First-principles data

compound; case; method; remark; Co 2p3/2 core-level binding energy relative to EF (calibrated against one experimental peak) [eV]
bare Co(0001); "surface Co atom (bonded to 9 Co, and to Cl of the adsorbate; 0.1 Å above the adsorbate-free surface's top heavy atom; one of 5 alike) beside reacted SiCl4 (split into Cl2Si (on Co) and 2 × Cl (on Co)), coverage 1.19 per nm²"; r2SCAN ΔSCF on r2SCAN+rVV10 geometries; "its lab check passed, but had no case like this; its calibration, in a metal, may not carry over; other products may be lower; about the mean of a spin-split line"; 778.25
(111)-oriented CoSi2 with a bare surface ending in the atomic planes Si, Co, Si; "surface Co atom (bonded to 7 Si, and to Ga of the adsorbate; 0.6 Å below the adsorbate-free surface's top heavy atom) beside reacted GaEt3 (split into C4H10Ga (on Co and Si) and C2H5 (on Si)), surface coverage 0.91 nm⁻²"; r2SCAN ΔSCF on r2SCAN+rVV10 geometries; "its lab check passed, but had no case like this; its calibration, in a metal, may not carry over; other products may be lower"; 778.33